Calculated properties

HSE06 hybrid DFT run on Ta₂Ti₄SnPb (C2) finished: electronic density of states near the Fermi level (within about 0.4 eV) = 0.939 states/eV per atom
r2SCAN meta-GGA run on SnGe₅ (C222₁), N_{Ge} (site 2 of 4), site fraction 1/20 finished: electronic density of states near the Fermi level (within about 0.4 eV) = 0.112 states/eV per atom
BEEF-vdW run on Sc₂Rh₄ZnGa (P4/mmm), Sc_{Ga}⁰, periodic cell with 32 atoms finished: electronic density of states near the Fermi level (within about 0.4 eV) = 0.321 states/eV per atom
OFR2 run on CaMg₈Y₃ (P3m1), V_{Y}⁰ (next to 3 Ca, 12 Mg and 1 Y), periodic cell with 36 atoms finished: electronic density of states near the Fermi level (within about 0.4 eV) = 0.919 states/eV per atom